First-principles data

orthorhombic Ga4NAs3 (Cmmm)
functional: PBEsol
density of states within about 0.2 eV of the Fermi energy: 0.448 states/eV per atom

orthorhombic Sn2GeSi2 (Imm2), under uniaxial strain of +2.4% in the [100] direction
functional: r2SCAN
density of states within about 0.2 eV of the Fermi energy: 0.036 states/eV per atom
E_strain: 4.805 meV atom⁻¹
longitudinal stress in uniaxial tension (+) or compression (−): 2.419 GPa

Na2ZnGe (Cmcm)
functional: r2SCAN
remark: doubtful
density of states within about 0.2 eV of the Fermi energy: 0.062 states/eV per atom

tetragonal MoReB2 (I41md)
functional: LDA
density of states within about 0.2 eV of the Fermi energy: 0.584 states/eV per atom

Hf2Pd (I4/mmm)
functional: LDA
remark: doubtful: the cell isn't fully relaxed
density of states within about 0.2 eV of the Fermi energy: 1.564 states/eV per atom
Fermi-surface average of vF: 2.556 10⁵ m/s

hexagonal Li2Ag (P6/mmm), lattice parameters set to Li2Pd values
functional: PBE
density of states within about 0.2 eV of the Fermi energy: 0.334 states/eV per atom
Fermi-surface average of vF: 7.598 10⁵ m/s

orthorhombic ZrVSi4 (F222)
functional: PBEsol
density of states within about 0.2 eV of the Fermi energy: 0.299 states/eV per atom

orthorhombic CaSrRu2O6 (Imm2)
functional: PBEsol
density of states within about 0.2 eV of the Fermi energy: 0.567 states/eV per atom
spin polarisation near the Fermi level: -19.89 %
maximum spin magnetic moment on a single atom: 1.193 Bohr magnetons